Simulation summary

| crystal | system | theory | remark | reaction barrier measured from the adsorbed initial state [eV] | maximum energy increase from any state to any later state along the reaction path, counting desorption [eV] |
|---|---|---|---|---|---|
| amorphous SiO₂ terminated by -OSi(CH₃)₃ at 2.1 nm⁻² and -OH at 2.1 nm⁻² | etch step (*O)3Si(OH) + HF(g) + NH3(g) → (*O)3SiF + H2O(g) + NH3(g) (HF replacing OH, with NH3 as the proton's relay), reaction site: Si, initial bonds to O: 1.60, 1.61, 1.62 and 1.65 Å, bond broken: 1.62 Å, cell area: 1.45 nm² | HSE06-D3(BJ)//r2SCAN+rVV10 with a CCSD(T) cluster correction | r2SCAN+rVV10 missed its lab check on barriers; a proton is already shared or passed in the adsorbed state; one patch of a glass that a learned potential made; one site of one small amorphous model | 0.93 | 1.11 |